Calculated properties

At the HSE06 level, YInN2 [P3m1] shows a theoretical lowest direct band-gap energy E_dir of 1.825 eV.

According to HSE06@PBE, AgAlSSe [#9] (-1.5% biaxial strain in the (010) plane) has a theoretical lowest direct band-gap energy E_dir of 2.577 eV.

Experimentally, In0.5Al0.5N (alloy, wurtzite, P63mc) has an optical gap of 2.56 eV (film, sputtered on sapphire, degenerate n-type 10^20-10^21 cm-3, Burstein-Moss shifted). According to GW (G0W0 from PBE), ordered In0.5Al0.5N [#156] has a theoretical lowest direct band-gap energy E_dir of 1.698 eV.

At the HSE06@PBE level, a 2D sheet of Al4SSe2Te (+3% biaxial strain in its plane) shows a theoretical lowest direct band-gap energy E_dir of 2.551 eV.

At the HSE03 level, CaO6SrZr2 [#225] shows a theoretical lowest direct band-gap energy E_dir of 4.642 eV.

Measurements on O2Sn (rutile, P42/mnm) find a band gap of 3.7 eV (0 K). At the PW91 level, O2Sn [#180] shows a theoretical lowest direct band-gap energy E_dir of 1.575 eV.

At the PBE0 level, Au2MgS4Si [#31] shows a theoretical lowest direct band-gap energy E_dir of 3.546 eV.

At the HSE06 level, C5PbSi4 [#160] shows a theoretical lowest direct band-gap energy E_dir of 1.799 eV.

According to GW (G0W0 from PBE), AsGa3P2 [#156] has a theoretical lowest direct band-gap energy E_dir of 1.835 eV.

At the PBE0 level, Ga2O5Ti [#15] (+1.6% uniaxial strain along [010]) shows a theoretical lowest direct band-gap energy E_dir of 4.838 eV.

When unstrained N4Si3 (c (cubic), Fd-3m) is measured, the band gap is 4.8 eV. According to PBE+D3, willemite-II N4Si3 (-1.5% biaxial strain in the (001) plane, other dimensions held) has a theoretical lowest direct band-gap energy E_dir of 4.337 eV.

At the PBEsol+D3 level, GeMg4O8Si [#156] (-0.8% uniaxial strain along [0001]) shows a theoretical lowest direct band-gap energy E_dir of 3.957 eV.

According to HSE06@PBE, AlCaLaO4 [#107] has a theoretical lowest direct band-gap energy E_dir of 5.317 eV.

At the RPBE level, BaCdAsF [P4/nmm] shows a theoretical lowest direct band-gap energy E_dir of 1.020 eV.

According to HSE06, Cu2InO4Sc [#164] (-1% biaxial strain in the (0001) plane) has a theoretical lowest direct band-gap energy E_dir of 3.155 eV.

In the lab, O2Zr (tetragonal, P42/nmc) shows a smallest direct gap of 5.87 eV (film, nanostructure, 5 nm layers in Al2O3 nanolaminate, Al2O3 absorption subtracted, optical transmission and reflection). According to PBE, t-O2Zr (-1.5% biaxial strain in the (100) plane) has a theoretical lowest direct band-gap energy E_dir of 4.058 eV.